Calculated properties

According to r2SCAN+rVV10, a surface Ni atom (bonded to 6 Al and 4 Ni, and to Si of the adsorbate; 0.1 Å below the adsorbate-free surface's top heavy atom) beside reacted Si2Cl6 (split into Cl5Si2 (on Ni) and Cl (on Al and Ni)) on clean NiAl(110) slab (adsorbed at an areal density of 1.08/nm²) (remark: other products may be lower) has a shortest bond length Ni-Al of 2.43 Å, a longest bond length Ni-Al of 2.51 Å, a shortest bond length Ni-Ni of 2.81 Å, a longest bond length Ni-Ni of 2.95 Å and a bond length Ni-Si (to the adsorbate) of 2.18 Å.